DFT results

crystal  space group  case  theory  result  experiment
B6S  Pbcm  -  r²SCAN+rVV10  crystallographic density D_x 2.55 g cm⁻³; decomposition energy (negative if stable) 15 meV per atom; atomisation energy per atom 6.14 eV/atom  -
NbNi  Pmc21  no spin  r2SCAN  calculated E_g 0.0 eV  -
Ta2Ru3  Pnma  -  revTPSS  average volume per atom 15 A^3/atom  -
Be15SiB2C6  P-4m2  -  diffusion Monte Carlo on cohesion (with LDA's fixed nodes)  cohesive energy E_coh from diffusion quantum Monte Carlo 4.87 eV/atom  -
MgCoO3  P-1  u: 11.0, double counting: following, bands: pbesol, kelvin: 600  PBEsol+DMFT at 600 K with U = 11 eV, paramagnetic  E_g (DMFT, paramagnetic) 0.0 eV; maximum persistent local moment μ_loc (one Cartesian component, paramagnetic DMFT) 1.01 μ_B; largest instantaneous local magnetic moment along one axis from DMFT 1.57 μ_B  -
MAX-phase Ti2AlN (10-10) surface  -  -  r2SCAN  work function 4.0 eV  -
Sc2S3  R-3c  -  HSE06  calculated minimum direct energy gap 2.80 eV  Sc2S3 (Fddd): band gap = 2.78 eV
Ti6Fe7Zn5  R-3m  treated as non-magnetic  r2SCAN  crystallographic density D_x 7.14 g cm⁻³; atomisation energy per atom 3.77 eV/atom; total density of states (TDOS) at E_F 1.264 per eV per atom  -
Th2Mn3Al  R-3m  -  r2SCAN  average volume per atom 21 A^3/atom  -
Ta3Pt5Sb5  C2  -  HSE06  calculated minimum direct energy gap 1.52 eV  -
Na2Mg6(CO3)7  P-62c  -  HSE06  calculated minimum direct energy gap 7.46 eV; crystallographic density D_x 2.93 g cm⁻³; decomposition energy (negative if stable) 23 meV per atom  -
Ga2SnO3  R-3  -  r²SCAN+rVV10  net magnetic moment μ 0.0 μ_B/atom  -
Zr3PbC2 MAX phase  -  treated as non-magnetic  r2SCAN  atomisation energy per atom 6.72 eV/atom; total density of states (TDOS) at E_F 0.212 per eV per atom  -
ThFe2Al3  Cmmm  -  r2SCAN  net magnetic moment μ 0.0 μ_B/atom  -
AuInGa2O6  Cmmm  -  r2SCAN  crystallographic density D_x 8.12 g cm⁻³; decomposition energy (negative if stable) 17 meV per atom; atomisation energy per atom 4.39 eV/atom  -
Ca2La2O5  P-1  -  the learned potential PET-MAD, at its own relaxed structure and not DFT's  mean atomic volume of the MLFF-optimized structure 15.48 A^3/atom; E_f (MLIP energies, MLIP-relaxed geometries) -3.399 eV/atom; machine-learned force field energy above the hull of competing phases at MLFF-optimised geometries 81 meV per atom  -
B1 LaP  -  -  r²SCAN+rVV10  incompressibility 78 GPa  bulk modulus = 67 GPa
CuCr4VS8  Pmma  (001) surface  r2SCAN  work function 5.4 eV  -
CaSc2O4 (021) surface  Pmmn  -  r2SCAN  γ_surf 1.1 J/m^2  -
KFeBr3  Pnma  -  r²SCAN+U+rVV10  average volume per atom 27 A^3/atom  -
V3Te2Se  R-3m  -  r²SCAN+rVV10  net magnetic moment μ 0.0 μ_B/atom  -
Ta2WO5I6  C2  treated as non-magnetic  r²SCAN+D4  average volume per atom 27 A^3/atom  -
BaCu4N2  R-3m  -  r2SCAN  formation energy -0.1 eV/atom  -
Fe3Pd2Pt  Cmmm  -  r2SCAN  net magnetic moment μ 1.8 μ_B/atom  -